Calculated properties

DD-PBE0 on HSE06 geometries gives the vacancy–S complex (Va$_{P}$–S$_{P}$) in zinc-blende indium phosphide [F$\bar{4}$3m, #216] (charge +1, spin 1/2, about C1 symmetry, nucleus: P with 4 In at 2.55 to 2.57 Å, 2.57 Å from the atom with the most spin) (remark: this charge is never the stable one; the isotropic part lacks core polarization) a ³¹P Fermi contact hyperfine constant of 112 MHz and a b(³¹P) (A∥ = a + 2b) of 17.7 MHz.
r2SCAN+rVV10 gives TiO$_{2}$ in the rutile structure with Ti partially replaced by Gd and Ta (1 and 1, respectively, in 16 formula units) (energetically most favorable arrangement found, stress-free monoclinic cell (Cm), referred to ideal rutile axes with a ≤ b) (remark: not checked against measurements; the rutile cell can't hold a distortion that may lower it) a length of lattice vector a of 4.621 Å, a b-axis length of 4.621 Å, a cell parameter along the c axis of 3.002 Å, a unit-cell volume per formula unit (V/Z) of 32.05 Å3 and a max. cell-angle deviation from 90° of 0.4 degrees.
rev-vdW-DF2 predicts that the band of the antisymmetric Si-Cl stretch of Cl bonded to Si (3 modes per cell) at the reacting site after the step O-H* + Si2Cl6 → O-Si(SiCl3)Cl2* + HCl (SiCl3 = trichlorosilyl) on amorphous InGaZnO4 with 6.9 OH per nm² (1.2 nm² cell) (remark: such values missed their lab check in r2SCAN+rVV10; one small patch, and a learned potential made the glass; the product may have lower forms) has an intensity-weighted centroid of the harmonic frequencies of 547 cm^-1.
hybrid DFT (HSE06) predicts that interstitial Si near the interface of HfO2/SiO2 on Si(001) (2.2 Å into the amorphous SiO2 from interface 2, the first interface of SiO2 with HfO2, bonded to 4 O at charge +2, bonded to 2 O at charge 0) (remark: one site in one model; includes a wider rearrangement of the stack; the defect moves or rebonds away from this site; not converged with the cell's size; its depth differs with its charge; this method missed its lab check; includes rebonding) has a total mass-weighted displacement, +2/0 of 32.6 amu^½ Å.
ωB97X-D3(BJ) predicts that the product complex of the gas-phase protolysis Hf(N(CH3)2)3Cp + HCOOH → Hf(N(CH3)2)2(HCOO)Cp + HN(CH3)2 (S = 0) has an entropy relative to the separated reactants at 298 K and 1 bar of -203.7 J/(mol K) and a net charge of the first reactant fragment from Hirshfeld population analysis of 0.14 e.
r2SCAN ΔSCF predicts that a metal with a share of the trapped electrons at interstitial H (charge -1; with two electrons trapped on metals) in a-InGaO (In:Ga = 2:1) (remark: not checked against measurements; a learned potential made the glass; without the cell's charged background, about 0.2 eV higher per unit of positive charge; most sites may ionize in a larger cell; some sites aren't minima in HSE06; most sites include a lasting rearrangement of the glass; most sites are probably less stable than at charge +1) has a mean shift in Ga 2p core-electron binding energy (ΔCEBE) across 10 sites where the atom is gallium, measured from that element's average in the defect-free film of -0.50 eV, a min. ΔBE(Ga 2p) (10 Ga sites, vs. mean Ga BE of the defect-free film) of -0.87 eV and a Ga 2p core-level shift (CLS) from the mean Ga 2p BE of the defect-free film, maximum across the 10 sites that are Ga of -0.18 eV.
transition-state theory on RPBE//r2SCAN+rVV10 predicts that the reaction OH* + NH3 → NH2* + H2O (surface group's replacement) on α-cristobalite SiO$_{2}$(101) with a single-silanol density of 4.9 nm⁻² (1.63 nm² supercell) (remark: not checked against measurements; a higher saddle may lie on the way) has a log10 of the rate constant (s⁻¹) for reaction from the adsorbed state at 300 °C of -6.9 and a log10 of the rate constant (s⁻¹) for reaction from the adsorbed state at 400 °C of -4.3.
one-shot HSE06 on r2SCAN+rVV10 orbitals and geometries predicts that a vacuum-separated ZrO$_{2}$ (001) slab containing 6 cation planes and constructed from the non-centrosymmetric orthorhombic structure (space group Pca2_1) (P ∥ c, 1×2 supercell of area 53 Å², 2 OH⁻/H⁺ adsorbate pairs on the +/− polar faces, 2 La on Zr sites plus 1 V_O, dopants in the first cation layer at the + face) (remark: not checked against measurements; sensitive to the arrangement of H; the k-mesh can miss a band edge) has a surface ionization energy at the positive end of the polarization of 6.83 eV, an ionisation potential at the negatively polarised face of 6.24 eV, an electron affinity (positive polarization face) of 1.90 eV, an electron affinity E$_{vac}$ − E$_{C}$ on the side with negative bound polarization charge of 1.30 eV and a computed band gap (counting any surface states) of 4.9 eV.
HSE06 on r2SCAN geometries gives an O atom (bonded to 3 In and 1 Zn; 3.07 Å from the defect) at interstitial H (charge -1; as H on metal; nearest metals Zn at 1.7 Å, Ga at 1.7 Å, Zn at 2.6 Å, Ga at 3.2 Å and In at 3.3 Å) in amorphous multicomponent oxide with In, Ga and Zn cations in a mole ratio of 1:1:2 (remark: such values missed their lab check; a learned potential made the glass; usually not the lowest form at this charge; includes a lasting rearrangement of the glass) a ¹⁷O NMR quadrupolar coupling parameter C_Q of -2.25 MHz.
DFT (r2SCAN) gives V_O near the SiO$_{2}$/Si(001) interface, model 3 (5.7 Å into the amorphous SiO2 from interface 1, total charge 0, reaction: Si-Si + H2O → Si-OH + H-Si) (remark: one path at one site in one model; only H's modes are counted, with one too many at the saddle; not checked against measurements) a ZPE(TS) − ZPE(initial state), H isotope of -0.062 eV, a zero-point vibrational energy (ZPVE) correction to the forward barrier height, deuterium case of -0.044 eV, a zero-point contribution to the barrier of the back reaction with hydrogen of -0.002 eV, a zero-point energy correction to the reverse barrier for deuterium of -0.001 eV, a ΔZPE of reaction for H of -0.060 eV and a ZPE correction to the reaction energy (D) of -0.042 eV.
hybrid DFT (HSE06) gives Rh substituting for Hf (Rh$_{Hf}$) in HZO [Pc, #7] (polar orthorhombic phase, Hf and Zr in alternate (001) planes, charge 0, spin 1/2, about C1 symmetry, nucleus: Zr with 7 O at 2.08 to 2.30 Å, 3.65 Å from the atom with the most spin) (remark: hardly checked against measurements for such a metal; the isotropic part lacks core polarization) a Zr-91 spin-dipolar hyperfine constant A$_{dip}$ (A∥ = A$_{iso}$ + 2A_dip) of -1.56 MHz.
DFT (r2SCAN) predicts that cadmium selenide [P6$_{3}$mc, #186] (wurtzite phase, under pure shear stress on the (0001) plane in the [2$\bar{1}$$\bar{1}$0] direction) has a strain perpendicular to the slip plane at a shear strain of 21% of -0.3 %, a strain perpendicular to the slip plane at a shear strain of 24.5% of -0.6 %, a strain perpendicular to the slip plane at a shear strain of 28% of -0.9 % and a strain perpendicular to the slip plane at a shear strain of 31.5% of -1.4 %.
RPBE on r2SCAN+rVV10 geometries gives a shorted capacitor of wurtzite Ga0.67Sc0.33N (0001) between Al-ended RhAl(001) electrodes (8 cation planes thick, ordered alloy with zigzag chains of the rarer cation, CsCl-type RhAl strained to fit the film, abrupt single-domain model) (remark: the same calculation in r2SCAN+rVV10 missed its lab check; includes any change in the interface's bonding) a change in electron Schottky barrier height on polarization reversal (P away from minus toward the electrode) of -1.14 eV.
DD-PBE0 on HSE06 geometries gives an interstitial W atom (W$_{i}$) in wurtzite gallium nitride (charge +2, spin 1, about Cs symmetry, nucleus: Ga with 4 N at 1.91 to 2.00 Å, 2.86 Å from the atom with the most spin) a spin density integrated over the atom's Voronoi cell of 0.017 electrons.
rev-vdW-DF2 predicts that Ir(CH$_{2}$CHCH$_{2}$)$_{3}$ on O-precovered Ir(111) (5.0 O/nm²) (surface cell area 1.61 nm²) has a q$_{ads}$ (Bader) of 0.30 e, a work function change upon adsorption, ΔΦ of -1.68 eV and a largest harmonic frequency of the adsorbed species of 3108 cm^-1.
DFT (r2SCAN) predicts that the Ta–Mg complex (Ta$_{Zr}$–Mg$_{Zr}$) in monoclinic zirconia [P2$_{1}$/c, #14] (charge -1, atom: Ta with 7 O at 1.95 to 2.26 Å, part of the defect) has a net Bader charge on Ta in the ground state of 2.92 e.
HSE06 on r2SCAN geometries predicts that an H atom (neighbours Ga at 1.66 Å (which has 4 O), In at 2.10 Å (6 O); nearest O at 2.53 and 2.60 Å) at an O vacancy holding one H (charge 0; as H on metal; the missing O was bonded to 2 In and 2 Ga; nearest metals Ga at 1.7 Å, Ga at 2.3 Å, In at 2.4 Å, In at 2.6 Å and Ga at 3.6 Å) in a-InGaO (In:Ga = 1:2) (remark: a learned potential made the glass; it may ionize in a larger cell; this form is never the stable one in HSE06) has a s-orbital spin population in the atom's PAW sphere of 0.002 electrons.
PBE0-D3(BJ)/SMD//B3LYP-D4 gives the aqueous cleavage of the Ti-O bond of Ti(OSiH3)2(OH)-OSiH3 (a cluster model of a silicate of Ti) by H3PO4 (3 further explicit waters, etchant at 1 mol/L, a path on which the metal first binds the new group) (remark: this method missed its lab check; in ωB97M-V/SMD it lies below a neighboring minimum, so is no barrier from that side; includes the metal's uptake of water; the metal may hold too few waters; forms with a further bridge, which can be much lower, were left out) a ΔG‡(TS2, H transfer) measured from the separated reactants at 25 °C of -5.5 kJ/mol.
r2SCAN+rVV10 gives non-polar orthorhombic (Pbcn) HfO2 with Ca on 6.25% of the cation sites and Nb on 12.5% of the cation sites (stress-free, one quasi-random Hf26Nb4Ca2O64 cell) an effective number of nearest neighbors of Nb of 5.4, a mean bond length around Nb of 1.979 Å, an effective number of nearest neighbors of Hf of 5.8, a mean bond length around Hf of 2.081 Å, an effective number of nearest neighbors of Ca of 6.0 and a mean bond length around Ca of 2.300 Å.
r2SCAN with HSE06 band edges gives Mn substituting for Ga (Mn$_{Ga}$) in GaAl$_{7}$N$_{8}$ [Cm, #8] (ordered alloy) (remark: this method missed its lab check on levels) a zero-phonon energy for hole capture at a centre of charge -1 of 2.63 eV, a relaxation energy for hole capture in charge state -1 of 0.70 eV, an average vibrational quantum for hole capture by a center of charge -1 of 75 meV, a lower limit of the Huang-Rhys parameter for hole capture at q = -1 of 9.4, a classical activation energy for non-radiative capture of a hole by the defect with charge -1 of 1.33 eV and a PL FWHM (300 K, hole capture, initial charge -1) of 0.57 eV.
hybrid DFT (HSE06) predicts that an interstitial H atom (H$_{i}$) in cubic scandium oxide (net magnetization 0 μB (q = +1), 1 μB (q = 0)) (remark: one charge is never the lowest (negative U); such values missed their lab check) has a reorganisation energy λ for q = +1, starting at the q = 0 equilibrium geometry of 5.08 eV.
rev-vdW-DF2 gives the band of the Al-Cl stretch of Cl bonded to Al (one mode per cell) at the reacting site before the step MoCl4* → MoCl3* + Cl* (earlier: MoCl5 dissociates at its bond to Cl) on clean Al(111) (cell area 1.1 nm²) (remark: not checked against measurements) an IR intensity per cell from the dynamic dipole normal to the surface of 12 km/mol.
transition-state theory on ωB97M-V//r2SCAN+rVV10 with a CCSD(T) cluster correction gives the reaction N-H* + SiHCl3 → N-SiHCl2* + HCl (first ligand exchange) on β-Si$_{3}$N$_{4}$(0001) bearing 6.0 NH$_{2}$ groups and 6.0 NH groups per nm² (1.50 nm² surface cell) (remark: r2SCAN+rVV10 missed its lab check on barriers; a lower path may exist) a log10 of the reaction rate per free site in s⁻¹ from the gas at 1 Torr and 100 °C of 2.0, a log10 of the reaction rate per free site in s⁻¹ from the gas at 1 Torr and 200 °C of 1.6, a log10 of the reaction rate per free site in s⁻¹ from the gas at 1 Torr and 300 °C of 1.5, a log10 of the reaction rate per free site in s⁻¹ from the gas at 1 Torr and 400 °C of 1.4, a log10 of the rate constant in s⁻¹ from the adsorbed state at 100 °C of 5.1 and a log10 of the rate constant in s⁻¹ from the adsorbed state at 200 °C of 6.5.
DFT (r2SCAN) gives an O atom (of a hydroxyl; neighbours Zn at 1.99 Å (which has 5 O), In at 2.12 Å (5 O); H at 0.984 Å; 0.98 Å from the defect) at interstitial H (charge -1; as a hydroxyl; nearest metals Zn at 2.4 Å, Ga at 2.6 Å, In at 2.7 Å, In at 2.8 Å and Ga at 3.0 Å) in amorphous multicomponent oxide with In, Ga and Zn cations in a mole ratio of 2:3:1 (remark: not checked against measurements; a learned potential made the glass; it may ionize in a larger cell; metals trap two of the electrons, and in HSE06 such forms are almost never as stable as charge +1; without the cell's charged background, about 0.2 eV higher per unit of positive charge; with the core hole its sign may differ) an O 1s BE shift (initial state only) vs. mean O BE of the defect-free film of 0.20 eV and a ΔE$_{B}$(O 1s, initial state) with respect to the same site in the defect-free cell of 0.66 eV.